Computed values

DFT-PBEsol run on SnSiAs2 [No. 122] finished: power reflection coefficient at 589 nm = 60.39 %, refractive index at 589 nm = 3.998, optical extinction coefficient at a wavelength of 589 nm = 3.924, refractive index at 193 nm = 0.870, optical extinction coefficient at a wavelength of 193 nm = 2.373
LAK run on Al2GaP2As [I4mm] finished: power reflection coefficient at 589 nm = 35.24 %, refractive index at 589 nm = 3.756, optical extinction coefficient at a wavelength of 589 nm = 0.761, refractive index at 193 nm = 1.460, optical extinction coefficient at a wavelength of 193 nm = 2.771
HSE06+BSE run on rhombohedral LaAlO3 [R-3c] finished: power reflection coefficient at 589 nm = 13.39 %, refractive index at 589 nm = 2.155; vs experimental value: refractive index 2 (single crystal, at 611 nm)
DFT (r2SCAN) run on Ba2AgIn2O6 [No. 12] finished: power reflection coefficient at 589 nm = 14.10 %, refractive index at 589 nm = 2.194, optical extinction coefficient at a wavelength of 589 nm = 0.127, refractive index at 193 nm = 1.881, optical extinction coefficient at a wavelength of 193 nm = 0.614
hybrid DFT (HSE06) run on Ga4P3Bi [No. 121] (remark: doubtful: the k-mesh, or the interpolation on it, may be too coarse) finished: power reflection coefficient at 589 nm = 33.92 %, refractive index at 589 nm = 3.783, optical extinction coefficient at a wavelength of 589 nm = 0.149
DFT (r2SCAN) run on Rb2MoF6 [No. 164], on the lattice of Cs2MoF6 finished: power reflection coefficient at 589 nm = 4.450 %, refractive index at 589 nm = 1.535, optical extinction coefficient at a wavelength of 589 nm = 0.000
DFT-PBEsol run on Mo3AgO8 [No. 12] finished: power reflection coefficient at 589 nm = 20.68 %, refractive index at 589 nm = 1.460, optical extinction coefficient at a wavelength of 589 nm = 1.145, refractive index at 193 nm = 1.190, optical extinction coefficient at a wavelength of 193 nm = 0.809
DFT (r2SCAN) run on CoIrAl2 [I4/mmm], on the lattice of CoNiAl2 finished: power reflection coefficient at 589 nm = 50.64 %, refractive index at 589 nm = 2.970, optical extinction coefficient at a wavelength of 589 nm = 2.882, refractive index at 193 nm = 2.461, optical extinction coefficient at a wavelength of 193 nm = 1.291